First-principles data

r2SCAN meta-GGA run on orthorhombic potassium cadmium trifluoride [Pnma, orthorhombic] finished: average volume of potassium atoms by Bader partitioning = 19.2 Å^3, average volume of cadmium atoms by Bader partitioning = 14.1 Å^3, average volume of fluorine atoms by Bader partitioning = 15.8 Å^3